{"formula": "Ta4AlC3", "sg": "P6_3/mmc", "case": "O_{C} center (site 2 of 2), 4.17% O", "xc": "HSE06", "electronic density of states near the Fermi level (within about 0.4 eV) [states/eV per atom]": 0.275}
{"formula": "Co3Si", "sg": "P6_3/mmc", "case": "Ru_{Co} center, 1 in 18", "xc": "r2SCAN+rVV10", "electronic density of states near the Fermi level (within about 0.4 eV) [states/eV per atom]": 1.061}
{"formula": "Ni2ZnAl2", "sg": "P4/mbm", "xc": "SG4", "electronic density of states near the Fermi level (within about 0.4 eV) [states/eV per atom]": 0.257}
{"formula": "Mn4Rh4CoIr3Si4", "sg": "P-43m", "xc": "r2SCAN", "electronic density of states near the Fermi level (within about 0.4 eV) [states/eV per atom]": 0.237, "DOS spin polarization near EF [%]": 82.53, "highest spin moment of any atom [Bohr magnetons]": 3.788, "excess enthalpy over a mechanical mixture of F-43m MnRhCoSi and F-43m MnRhIrSi [meV per atom]": -0.862}